Calculated properties

formula, symmetry, system, theory, remark, result
ThK4O4, C2/m, -, mBEEF, doubtful, reciprocal of the direction-averaged inverse hole effective mass 3.484 m_0
L12 Pd3Fe, Pm-3m, under uniaxial strain of -0.8% in the [110] direction, GGA-PBEsol, -, theoretical density 11.11 g/cm^3; average nearest-neighbor distance 2.688 Å; shortest Pd–neighbor distance in the first coordination shell 2.688 Å; d_max from Pd to its first coordination shell 2.711 Å; ⟨ε_⊥⟩ 0.246 %
RhLi2Ag2O4, C2/m, -, HSE06, -, maximum site-projected spin moment 0.634 μ_B
InLa2Te, R-3m, R-3m-type ordering, r²SCAN, -, density of electronic states g(E) within roughly 0.4 eV on either side of the Fermi level 0.539 states/eV per atom
GaNiSc2O6, R3, -, HSE06, -, maximum site-projected spin moment 1.215 μ_B
HgGeTe, P3m1, -, r2SCAN+rVV10, -, ΔE_f 0.0 eV/atom
In8NAs7, R3, -, r²SCAN, -, ΔE_f -0.2 eV/atom
HfSc2PdCu2Zn3, Amm2, -0.75% biaxial strain in the (001) plane, PET-OMat-S (machine-learned potential), -, strain energy E_s 0.845 meV per atom; avg. in-plane stress (+ = tension) -1.106 GPa
Na3Cs3P2, P3m1, -, MACE-MPA-0 (machine-learned potential), -, ΔE_f -0.2 eV/atom
AgRbSiBr6, P312, -, GGA-PBEsol, -, theoretical E_g 1.5 eV
In2Sc3YN6, Amm2, (001) in-plane biaxial strain of -1.2%, rSCAN, -, volume 12 Å³ per atom
L12 Pd3V, -, tetrahedral magnetic structure, GGA-PBEsol, -, density of electronic states g(E) within roughly 0.4 eV on either side of the Fermi level 1.181 states/eV per atom; maximum site-projected spin moment 1.250 μ_B; E − E(FM start) 79.73 meV per V atom
Ti2ZnO4, Cmcm, -, mBEEF, -, theoretical E_g 0.0 eV
CrPTe3, C2/m, -, rev-vdW-DF2, -, density of electronic states g(E) within roughly 0.2 eV on either side of the Fermi level 0.364 states/eV per atom; spin polarization around the Fermi energy -3.21 %; maximum site-projected spin moment 2.810 μ_B
InTlSc2Se4, P2/m, -, PET-MAD-S 1.6 (machine-learned potential), -, "shear modulus (VRH average) 27.98 GPa; VRH-averaged elastic modulus E 69.35 GPa; ν_H 0.239; polycrystalline P-wave velocity 3.747 km s⁻¹; speed of sound (shear waves, polycrystal) 2.194 km s⁻¹; Debye characteristic temperature from elastic data 244.8 K"
AlCuTi2, P21/m, -, r²SCAN, -, unit-cell parameter a 5.656 Å; b lattice parameter 2.881 Å; cell length c 7.955 Å; theoretical density 5.089 g/cm^3; average nearest-neighbor distance 2.624 Å; interaxial angle β in the conventional cell 110.3 degrees